aqueous F⁻-assisted H2O2 oxidation of the Si-Si bond of SiH(SiH3)(OH)-SiH3, a cluster model for silicon, multi-step oxidation pathway, 3 extra explicit waters, 1 mol L⁻¹ pre-associated etchant by ωB97M-V/C-PCM//B3LYP-D4 (remark: this method missed its lab check; the change with temperature is unreliable) => decadic logarithm of the Eyring–Polanyi rate per bond in s⁻¹ at 80 °C with the pre-formed etchant complex at 1 mol dm⁻³ 1.6
the aqueous cleavage of the Si-Si bond of SiH(SiH3)2-SiH3 (a cluster model of silicon) by water, no further explicit waters, etchant at 1 mol/L, direct path with no adduct by LC-ωPBE-D3(BJ)/SMD//B3LYP-D4 (remark: this method missed its lab check; the change with temperature is unreliable) => log10 of the Eyring rate constant per bond (s⁻¹) in pure water at 80 °C -17.0, log10 of the Eyring rate constant per bond (s⁻¹) in pure water at 160 °C -12.3
the aqueous oxidation of the Si-Si bond of SiH(NH2)2-SiH3 (a cluster model of silicon-rich nitride) by peracetic acid, 3 further explicit waters, etchant at 1 mol/L, multistep oxidation by r2SCAN-D4/SMD//B3LYP-D4 (remark: this method missed its lab check; the change with temperature is unreliable) => log10 of the reaction rate per bond in 1/s from the Eyring equation at 80 °C with 1 M etchant 7.4
the aqueous cleavage of the Si-Si bond of Si(OH)3-Si(GeH3)3 (a cluster model of SiGe) by F⁻, 3 further explicit waters, etchant at 1 mol/L, associative path by r2SCAN-D4/SMD//B3LYP-D4 (remark: this method missed its lab check; the change with temperature is unreliable) => log10 of the reaction rate per bond in 1/s from the Eyring equation at 80 °C with 1 M etchant 5.3
aqueous HO2⁻ etching of the Ti-N bond in Ti(OH)3-NH2, the O-O bond of the etchant unbroken (cluster model of oxidised TiN_x surfaces), 3 additional explicit waters, etchant concentration 1 mol/L, via initial coordination of the entering group to the metal by ωB97M-V/C-PCM//B3LYP-D4 (remark: this method missed its lab check; the change with temperature is unreliable; the metal has fewer neighbors than in many solids, so may react far more easily than its film; the metal may hold too few waters; ωB97M-V's barriers on metals are below measured ones) => log10 of the reaction rate per bond in 1/s from the Eyring equation at 80 °C with 1 M etchant 9.0
aqueous cleavage of the Sn-O bond of Sn(CH3)(OH)2-OSn(OH)2CH3 (a cluster model of a tin-oxo resist) by water (helped by NH3), hydrolytic pathway, 1 M etchant, 3 added explicit waters by PBE0-D3(BJ)/SMD//B3LYP-D4 (remark: this method missed its lab check; the change with temperature is unreliable; the metal has fewer neighbors than in many solids, so may react far more easily than its film; the metal may hold too few waters; ωB97M-V's barriers on metals are below measured ones; forms with a further bridge, which can be much lower, were left out) => log10 of the reaction rate per bond in 1/s from the Eyring equation at 80 °C with 1 M etchant 7.2
reaction in water in which HF and H3O⁺ jointly split the Hf–N bond of a Hf(OH)3-NH2 cluster mimicking an oxidized hafnium nitride surface, 3 additional explicit water molecules, 1 M preassociated etchant, incoming ligand binds to the metal first by ωB97M-V/C-PCM//B3LYP-D4 (remark: this method missed its lab check; the change with temperature is unreliable; the metal has fewer neighbors than in many solids, so may react far more easily than its film; the metal may hold too few waters; ωB97M-V's barriers on metals are below measured ones) => decadic logarithm of the Eyring–Polanyi rate per bond in s⁻¹ at 80 °C with the pre-formed etchant complex at 1 mol dm⁻³ 6.3
breaking of the W-O bond in a cluster model of WO3, WO2(OH)-OWO2OH, on reaction with HF2⁻ in the aqueous phase, 2 additional explicit waters, etchant concentration 1 mol/L, via initial coordination of the entering group to the metal by LC-ωPBE-D3(BJ)/SMD//B3LYP-D4 (remark: this method missed its lab check; the change with temperature is unreliable; rough, as its top isn't a saddle; the metal has fewer neighbors than in many solids, so may react far more easily than its film; the metal may hold too few waters; ωB97M-V's barriers on metals are below measured ones; forms with a further bridge, which can be much lower, were left out) => log10 of the reaction rate per bond in 1/s from the Eyring equation at 80 °C with 1 M etchant 7.4